Computed values

Calculations on a lithium dopant on a silver site (Li_{Ag}) in tetragonal Ta8Ag in I4/mmm (1 out of 5) with PET-OMAD-S (machine-learned potential) yield a substitution energy of 0.55 eV.

Calculations on the (100) surface of ScHfSn in P4/nmm (12.5 Å film) with rev-vdW-DF2 yield a work function Φ of 3.93 eV.

Calculations on a (11-20)-oriented film of CaCu2Al (≈10-Å-thick layer) with vdW-DF-cx yield a work function Φ of 3.54 eV.

With r2SCAN+D3(BJ), we obtain for the (10-10) surface of hexagonal Ca3Sn in P63/m (film thickness 12.4 Å) a work function Φ of 2.63 eV.

Calculations on tetragonal Ti2RhSi2 in P4/mbm with optB86b-vdW yield a density of electronic states g(E) within roughly 0.2 eV on either side of the Fermi level of 0.577 states/eV per atom.

Calculations on a neutral vacant mercury site (Va_{Hg}) in orthorhombic Ba2HgSb2 in Cmc21 (periodic cell with 30 atoms) with HSE06 (remark: doubtful: the k-mesh, or the interpolation on it, may be too coarse) yield a calculated maximum gap around the Fermi energy of 0.552 eV.

Calculations on an aluminum dopant on a nickel site (Al_{Ni}) in tetragonal CaNi2Cu4 in I4/mmm (1 out of 8) with r2SCAN yield a density of electronic states g(E) within roughly 0.4 eV on either side of the Fermi level of 0.517 states/eV per atom.

With PBEsol, we obtain for the (001) surface of monoclinic Ta3GeSi5 in C2 (film thickness 19.8 Å) a work function Φ of 4.29 eV.

With PBEsol, we obtain for an aluminum dopant on a tin site (Al_{Sn}) in orthorhombic Ag2FeSnS4 in Fmm2 (1 out of 4) a substitution energy of -1.54 eV.

With MACE-MPA-0 (machine-learned potential), we obtain for rhombohedral Sc4Cu3AgO8 in R-3m a single-crystal elastic constant C44 of 15.50 GPa, a highest Gamma-point phonon wavenumber of the calculated cell of 626.6 cm-1, a ΔH_mix relative to ScCuO2 (R-3m) and ScAgO2 (R-3m) of 17.03 meV per atom and a Poisson's ratio ν_H in the Hill approximation of 0.364.

With LDA, we obtain for a nickel dopant on a magnesium site (Ni_{Mg}) in cubic Mg2Sc6O in Fm-3m (1 out of 8) a density of electronic states g(E) within roughly 0.4 eV on either side of the Fermi level of 1.161 states/eV per atom.

With HSE06, we obtain for Sb substituting for Te (site 1 of 2) in Zn8S3Se3Te2 in P3m1 (1 in 6) a calculated maximum gap around the Fermi energy of 0.626 eV and a calculated E_LUMO − E_HOMO of 0.000 eV.

Calculations on SrLaAuGe in F-43m with WC yield a calculated energy band gap of 0.00 eV.

With HSE06, we obtain for the (11-20) surface of hexagonal SrHOCl in P63mc (film thickness 8.2 Å) a surface energy σ of 0.43 J m⁻².

Calculations on monoclinic CsRbHOCl in Cm with PBEsol yield a conduction-band effective mass of 0.41 m_e.

With r2SCAN, we obtain for the (11-20) surface of rhombohedral YSc2Pd4Zn in R-3m (film thickness 11.4 Å) a density of electronic states g(E) within roughly 0.2 eV on either side of the Fermi level of 0.654 states/eV per atom.